{"formula": "4H-SiC", "sg": "P63mc", "case": "F on C's site, 4H polytype, charge +2, spin 1/2, on the quasi-cubic site of C, about Cs symmetry", "xc": "PBEsol on HSE06 geometries", "remark": "this charge is never the stable one", "sum of C atomic spin populations [electrons]": 0.23, "sum of F atomic spin populations [electrons]": 0.11, "sum of Si atomic spin populations [electrons]": 0.66}
{"formula": "α-quartz SiO₂", "sg": "P3₂21", "case": "F–C complex (Fᵢ–C_O), 0 charge state, S = 1/2, symmetry close to C1", "xc": "PBEsol on HSE06 geometries", "sum of C atomic spin populations [electrons]": 0.72, "sum of F atomic spin populations [electrons]": 0.12, "sum of O atomic spin populations [electrons]": 0.11, "sum of Si atomic spin populations [electrons]": 0.05}
{"formula": "beta-Si3N4", "sg": "P63/m", "case": "C on N's site, charge 0, spin 1/2, on the N site with 3 Si at a mean 1.73 Å, about C3h symmetry", "xc": "PBEsol on HSE06 geometries", "sum of C atomic spin populations [electrons]": 0.65, "sum of N atomic spin populations [electrons]": 0.27, "sum of Si atomic spin populations [electrons]": 0.07}
{"formula": "diamond cubic Si", "sg": "Fd-3m", "case": "C on Si's site next to interstitial C, charge -1, spin 1/2, about C2v symmetry", "xc": "HSE06 hybrid DFT", "sum of C atomic spin populations [electrons]": 0.63, "sum of Si atomic spin populations [electrons]": 0.37}
{"formula": "C", "sg": "Fd-3m", "case": "Ti on C's site, charge -1, spin 1/2, about D2d symmetry", "xc": "r²SCAN on HSE06 geometries", "sum of C atomic spin populations [electrons]": 0.35, "sum of Ti atomic spin populations [electrons]": 0.66}